Computed values

At the DFT-PBEsol level, Ca(i)^{×} in trigonal CaInVF6 (calcium indium vanadium fluoride) (P312) (supercell of 27 atoms) shows a calculated largest spacing between adjacent energy levels near the Fermi level of 2.386 eV and a calculated highest occupied to lowest unoccupied eigenvalue gap of 0.000 eV.
According to DFT-r2SCAN, the (001) facet of monoclinic BiTeS (C2/m) (thickness t = 16.9 Å) (remark: doubtful: it includes the strain energy of another functional's geometry) has a surface energy σ of 0.18 J/m^2.
According to DFT-PBEsol, a neutral Sn interstitial in SnZrGe2O7 (C2) (33-atom cell, from the pure elements) has a formation energy of 3.11 eV.
At the DFT-r2SCAN level, the (100) facet of monoclinic Fe-Pt-Pd-Ni compound Fe2Pt2PdNi2 (C2/m) (thickness t = 8.1 Å) shows a calculated energy gap of 0.00 eV.
At the DFT-HSE06 level, the (10-10) surface of Ru4Rh (P-3m1) (9.3 Å film) shows a density of states within about 0.2 eV of the Fermi energy of 0.884 states/eV per atom.
At the DFT-r2SCAN level, rhombohedral Cr3Cu2AsS8 (R-3m) shows a density of states within about 0.4 eV of the Fermi energy of 0.373 states/eV per atom, a degree of spin polarisation around EF of 32.18 % and a maximum site-projected spin moment of 2.785 μB.
At the DFT-r2SCAN level, the (11-20) facet of rhombohedral V2GaC (vanadium gallium carbide) (R-3m) (thickness t = 4.4 Å) shows a mean nearest-neighbour (NN) spacing of 2.116 angstrom, a film thickness (nucleus to nucleus) of 2.957 angstrom and a closest atom–atom distance of 1.930 angstrom.
At the DFT-HSE06 level, tetragonal AgNaBeSiSe4 (I-4) (remark: doubtful: the cell and its end members may not have kept one structure) shows an alloy formation enthalpy from the I-4 parent compounds BeAg2SiSe4 and BeNa2SiSe4 of 19.56 meV atom⁻¹.
According to MACE-MPA-0 (machine-learned potential), the (001) facet of orthorhombic CoNiSi (cobalt nickel silicide) (Pnma) (thickness t = 7.0 Å) has a surface energy σ of 2.28 J/m^2.
At the SCAN level, Te(Se) (next to 3 Bi) in trigonal Ba2Bi2Se5 (barium bismuth selenide) (P-3m1) (1/20 substitution) (remark: doubtful: it includes the strain energy of another functional's geometry) shows a substitution energy E_sub of 0.13 eV.
At the SG4 level, V(Se)^{×} (site 1 of 9) in trigonal Ti2Hf3Se9Te (P3m1) (supercell of 45 atoms) shows a density of states within about 0.4 eV of the Fermi energy of 0.385 states/eV per atom.
According to DFT-r2SCAN, V(Mg)^{×} in monoclinic RbMgAuTe2 (rubidium magnesium gold telluride) (C2/m) (30-atom supercell, referenced to the pure elements) has a formation energy of 2.97 eV.
At the HLE16 level, a (001) film of LaBiO4 (about 10 Å thick (on the ordered crystal's own axes), with Se for the outermost O) shows an electron affinity (EA) of 6.83 eV.
At the DFT-r2SCAN level, monoclinic In-Cu-Sn compound In2Cu2Sn (C2/c) shows a ΔHf of 0.05 eV/atom.
According to HISS, trigonal Ca-Sc-Pt-Ga compound CaScPt2Ga2 (P-3m1) has a density of states within about 0.4 eV of the Fermi energy of 0.431 states/eV per atom.
At the vdW-DF3-opt1 level, the (100) facet of orthorhombic Ti-Rh compound TiRh5 (Cmmm) (thickness t = 7.6 Å) shows a density of states within about 0.2 eV of the Fermi energy of 1.355 states/eV per atom.
According to r2SCAN+SOC, the (001) surface of V3Ru (Cmcm) (6.3 Å film) has a density of states within about 0.2 eV of the Fermi energy of 1.232 states/eV per atom.
According to r2SCAN+SOC, rhombohedral Sc4HfN4 (scandium hafnium nitride) (R-3m) has a density of states within about 0.4 eV of the Fermi energy of 0.351 states/eV per atom.
At the DFT (LDA) level, C(Ge)^{×} (next to 2 C) in orthorhombic Ge2Si3C5 (Imm2) (50-atom supercell, referenced to the pure elements) (remark: doubtful: it includes the strain energy of another functional's geometry) shows a formation energy of 0.53 eV.
According to DFT-PBEsol, the (010) facet of orthorhombic IrGaGe2 (iridium gallium germanide) (Cmcm) (thickness t = 12.8 Å) has a surface energy σ of 0.96 J/m^2.
At the MACE-MPA-0 (machine-learned potential) level, S substituting for P (3-fold site) in CsCdInP2 (C2/m) (1 in 12) shows a substitution energy E_sub of -0.99 eV.
According to B1WC, trigonal Hf2ZrTi2S10 (hafnium zirconium titanium sulfide) (P3m1) has a calculated largest spacing between adjacent energy levels near the Fermi level of 1.143 eV and a calculated highest occupied to lowest unoccupied eigenvalue gap of 1.143 eV.
At the DFT-r2SCAN level, monoclinic CsRbPdSe2 (cesium rubidium palladium selenide) (C2/m) shows a compression modulus of 29 GPa.
According to MACE-MPA-0 (machine-learned potential), monoclinic Si2SO3 (C2) has an average volume per atom of 16.5 Å³/atom.